Computed values

With HSE06, we obtain for Zn on Al's site next to a vacancy of O in alpha-Al2O3 (R-3c) (charge 0, spin 1/2, about C1 symmetry, nucleus: Al with 5 O at 1.80 to 1.96 Å, 3.33 Å from the atom with the most spin) (remark: the isotropic part lacks core polarization) a ²⁷Al Fermi contact coupling A_iso of 30.9 MHz and a b(²⁷Al) = (A∥ − A_iso)/2 of 5.99 MHz.